Computed values

1. In2Al2As3N [P3m1, No. 156]: GGA-PBEsol (remark: doubtful: the cell and its end members may not have kept one structure) energy of mixing from InAlN2 and InAlAs2 in the P3m1 structure 173.8 meV/atom